{"compound": "InSb (F-43m) with Y on 3.12% of the In sites (4.5×10²⁰ cm⁻³)", "system": "periodic array of neutral dopants, at the undoped r2SCAN+rVV10 lattice", "method": "DFT (r2SCAN)", "remark": "not checked against measurements", "mean Δa/a_0 (free cell) [%]": 0.220, "doping-induced linear strain coefficient β (ε = βN) [Å³]": 4.87, "theoretical shift in band-gap energy when only the dopants' lattice strain is included [eV]": -0.040}
{"compound": "rutile GeO₂ (P42/mnm) with Sb/(Sb+Ge) = 6.25% (2.2×10²¹ cm⁻³)", "system": "host at its undoped r2SCAN lattice constants, with an ordered array of neutral impurities", "method": "DFT (r2SCAN)", "remark": "not checked against measurements", "mean Δa/a_0 (free cell) [%]": 1.024, "relative change in lattice parameter c on relaxing the cell [%]": 1.229, "in-plane lattice strain (⊥ c) on relaxing the cell [%]": 0.922, "doping-induced linear strain coefficient β (ε = βN) [Å³]": 4.58, "theoretical shift in band-gap energy when only the dopants' lattice strain is included [eV]": -0.436}
{"compound": "Sb-substituted 2H-MoS₂ (P63/mmc, 2.08% of S replaced, N_Sb = 7.7×10²⁰ cm⁻³)", "system": "charge-neutral periodic doped supercell of the layered bulk, at the pristine r2SCAN+rVV10 lattice parameters", "method": "r²SCAN+rVV10", "remark": "not checked against measurements", "mean Δa/a_0 (free cell) [%]": 0.166, "relative change in lattice parameter c on relaxing the cell [%]": -0.129, "in-plane lattice strain (⊥ c) on relaxing the cell [%]": 0.314, "doping-induced linear strain coefficient β (ε = βN) [Å³]": 2.16, "theoretical shift in band-gap energy when only the dopants' lattice strain is included [eV]": -0.012}
{"compound": "rutile GeO2 (P42/mnm) with Ta on 2.08% of the Ge sites (7.5×10²⁰ cm⁻³)", "system": "periodic array of neutral dopants, at the undoped r2SCAN lattice", "method": "DFT (r2SCAN)", "remark": "not checked against measurements", "mean Δa/a_0 (free cell) [%]": 0.236, "relative change in lattice parameter c on relaxing the cell [%]": 0.382, "in-plane lattice strain (⊥ c) on relaxing the cell [%]": 0.162, "doping-induced linear strain coefficient β (ε = βN) [Å³]": 3.16, "theoretical shift in band-gap energy when only the dopants' lattice strain is included [eV]": -0.108}
{"compound": "heavily oxygen-doped AlSb (F-43m, 1.1×10²¹ dopant atoms/cm³ on 6.25% of the antimony sites)", "system": "ordered array of neutral impurities with 3m local symmetry, at the pure host's r2SCAN+rVV10 lattice parameters", "method": "DFT (r2SCAN)", "remark": "not checked against measurements", "mean Δa/a_0 (free cell) [%]": -1.300, "doping-induced linear strain coefficient β (ε = βN) [Å³]": -12.15, "theoretical shift in band-gap energy when only the dopants' lattice strain is included [eV]": -0.054}
{"compound": "F-substituted 2H-MoS₂ (P63/mmc, 2.08% of S replaced, N_F = 7.7×10²⁰ cm⁻³)", "system": "bulk layered crystal, periodic array of neutral dopants, at the undoped r2SCAN+rVV10 lattice, site symmetry m", "method": "r²SCAN+rVV10", "remark": "not checked against measurements; another form is close in energy, and other methods may prefer it", "mean Δa/a_0 (free cell) [%]": -0.087, "relative change in lattice parameter c on relaxing the cell [%]": -0.088, "in-plane lattice strain (⊥ c) on relaxing the cell [%]": -0.087, "doping-induced linear strain coefficient β (ε = βN) [Å³]": -1.14, "theoretical shift in band-gap energy when only the dopants' lattice strain is included [eV]": -0.003}
{"compound": "wurtzite CdSe (P63mc) with Al on 1.39% of the Cd sites (2.4×10²⁰ cm⁻³)", "system": "periodic array of neutral dopants, at the undoped r2SCAN+rVV10 lattice", "method": "DFT (r2SCAN)", "remark": "not checked against measurements", "mean Δa/a_0 (free cell) [%]": -0.021, "relative change in lattice parameter c on relaxing the cell [%]": 0.037, "in-plane lattice strain (⊥ c) on relaxing the cell [%]": -0.050, "doping-induced linear strain coefficient β (ε = βN) [Å³]": -0.87, "theoretical shift in band-gap energy when only the dopants' lattice strain is included [eV]": 0.000}
{"compound": "InP (F-43m) with Ca replacing 3.12% of the In atoms (6.1×10²⁰ cm⁻³)", "system": "periodically repeated neutral impurities, r2SCAN+rVV10 lattice of the pure host", "method": "DFT (r2SCAN)", "remark": "not checked against measurements", "mean Δa/a_0 (free cell) [%]": 0.255, "doping-induced linear strain coefficient β (ε = βN) [Å³]": 4.16, "theoretical shift in band-gap energy when only the dopants' lattice strain is included [eV]": -0.045}
{"compound": "α-Ga2O3 (R-3c) with Zr on 1.56% of the Ga sites (6.5×10²⁰ cm⁻³)", "system": "periodic array of neutral dopants, at the undoped r2SCAN lattice", "method": "DFT (r2SCAN)", "remark": "not checked against measurements", "mean Δa/a_0 (free cell) [%]": 0.309, "relative change in lattice parameter c on relaxing the cell [%]": 0.283, "in-plane lattice strain (⊥ c) on relaxing the cell [%]": 0.322, "doping-induced linear strain coefficient β (ε = βN) [Å³]": 4.77, "theoretical shift in band-gap energy when only the dopants' lattice strain is included [eV]": -0.104}
{"compound": "SnO2 (P42/mnm) with P on 2.08% of the Sn sites (5.7×10²⁰ cm⁻³)", "system": "periodic array of neutral dopants, at the undoped r2SCAN lattice", "method": "DFT (r2SCAN)", "remark": "not checked against measurements", "mean Δa/a_0 (free cell) [%]": -0.159, "relative change in lattice parameter c on relaxing the cell [%]": -0.220, "in-plane lattice strain (⊥ c) on relaxing the cell [%]": -0.129, "doping-induced linear strain coefficient β (ε = βN) [Å³]": -2.77, "theoretical shift in band-gap energy when only the dopants' lattice strain is included [eV]": 0.058}
{"compound": "cubic SrTiO₃:Y (Pm-3m) with Y_Sr on 3.7% of Sr sites, 6.2×10²⁰ cm⁻³", "system": "host at its undoped r2SCAN lattice constants, with an ordered array of neutral impurities", "method": "DFT (r2SCAN)", "remark": "not checked against measurements; forms that distort the whole host were lower", "mean Δa/a_0 (free cell) [%]": -0.051, "doping-induced linear strain coefficient β (ε = βN) [Å³]": -0.82, "theoretical shift in band-gap energy when only the dopants' lattice strain is included [eV]": 0.003}
{"compound": "heavily sulfur-doped AlP (F-43m, 1.5×10²¹ dopant atoms/cm³ on 6.25% of the phosphorus sites)", "system": "host at its undoped r2SCAN lattice constants, with an ordered array of neutral impurities", "method": "DFT (r2SCAN)", "remark": "not checked against measurements", "mean Δa/a_0 (free cell) [%]": -0.198, "doping-induced linear strain coefficient β (ε = βN) [Å³]": -1.30, "theoretical shift in band-gap energy when only the dopants' lattice strain is included [eV]": -0.011}